Compound & Symmetry & Case & Method & Remark & Surface energy [J/m2] & measured \\
\hline
trigonal Au2 Ge2 Te5 & P-3m1, No. 164 & (11-20) face, t_film = 8.4 Å & PET-OMAD-S (machine-learned potential) & - & 0.4 & - \\
CoSn2 & I4/mcm & (101) surface, 4.2 Å film & GGA-PBE & - & 0.8 & - \\
orthorhombic perovskite MgGeO3 & - & (100) face, t_film = 5.1 Å & PBEsol+D3(BJ) & doubtful: it includes the strain energy of another functional's geometry & 1.8 & - \\
monoclinic HfTiO4 (hafnium titanium oxide) & C2/m, No. 12 & (100) face, t_film = 5.0 Å & GGA-PBE & doubtful: it includes the strain energy of another functional's geometry & 0.9 & - \\
cubic SnS2 (tin sulfide) & Fd-3m, No. 227 & (001) face, t_film = 7.8 Å & GGA-PBEsol & - & 0.4 & - \\
orthorhombic Ge1 Si1 Ti1 & F222, No. 22 & (110) face, t_film = 8.4 Å & BLYP & doubtful: it includes the strain energy of another functional's geometry & 1.2 & - \\
rhombohedral Al1 As1 Ga1 Sb1 & R3m, No. 160 & (11-20) face, t_film = 10.6 Å & GGA-PBE & - & 0.5 & - \\
rhombohedral Al1 In4 P3 Sb2 & R3m, No. 160 & (11-20) face, t_film = 4.3 Å & GGA-PBEsol & - & 0.5 & - \\
orthorhombic As1 Au1 Cl1 Li1 & Pmmn, No. 59 & (010) face, t_film = 7.1 Å & GGA-PBE & doubtful: it includes the strain energy of another functional's geometry & 0.4 & - \\
chalcopyrite CdSnAs2 & I-42d & (110) surface, 8.6 Å film & PET-OMAD-S (machine-learned potential) & - & 0.5 & - \\
tetragonal RuIr intermetallic & P4/mmm, No. 123 & (110) face, t_film = 11.4 Å & MACE-MPA-0 (machine-learned potential) & - & 2.9 & - \\
orthorhombic Cd2 S1 Se1 & Pmn21, No. 31 & (100) face, t_film = 6.3 Å & PET-MAD-S 1.6 (machine-learned potential) & - & 0.4 & - \\
stishovite (SiO2) & P42/mnm & (110) surface, 11.9 Å film & GGA-PBE & doubtful: it includes the strain energy of another functional's geometry & 1.0 & SiO2 (amorphous): mean surface energy 0.26 J/m² (siloxane (Si-O-Si) surface) \\
Cd & Fm-3m & (001) surface, 11.3 Å film & revPBE+D3(BJ) & - & 1.0 & Cd (phase not stated): mean surface energy 0.675 J/m² (563 to 573 K) \\
Ti3Ag & Pm-3m & (111) surface, 4.7 Å film & EAM (force field) & - & 1.2 & - \\
RuVO4 & Cmmm & (010) surface, 9.9 Å film & DFT-LDA & - & 1.3 & - \\
trigonal C1 Ge3 & P3m1, No. 156 & (11-20) face, t_film = 5.4 Å & revPBE+D3(BJ) & doubtful: it includes the strain energy of another functional's geometry & 0.8 & - \\
orthorhombic Br3 Cl3 Cs2 Ga2 & Fmm2, No. 42 & (110) face, t_film = 15.0 Å & GGA-PBEsol & - & 0.2 & - \\
tetragonal CeCu2Ge2 (cerium copper germanide) & I4/mmm, No. 139 & (100) face, t_film = 4.2 Å & r2SCAN meta-GGA & doubtful: it includes the strain energy of another functional's geometry & 1.4 & - \\
ε-TiH2 & I4/mmm, No. 139 & (101) face, t_film = 10.2 Å & PET-MAD-S 1.6 (machine-learned potential) & - & 1.1 & - \\
trigonal TiMoN2 (titanium molybdenum nitride) & P-3m1, No. 164 & (10-10) face, t_film = 4.9 Å & GGA-PBE & doubtful: it includes the strain energy of another functional's geometry & 1.8 & - \\
Fe3Co2 & R-3m & (0001) surface, 8.2 Å film & r2SCAN meta-GGA & doubtful: it includes the strain energy of another functional's geometry & 2.9 & - \\
hexagonal MnVC2 (manganese vanadium carbide) & P-6m2, No. 187 & (11-20) face, t_film = 6.7 Å & PET-OMat-S (machine-learned potential) & - & 3.1 & - \\
Mo3InSe3 & P63/m & (10-10) surface, 15.2 Å film & PW91 & doubtful: it includes the strain energy of another functional's geometry & 0.0 & - \\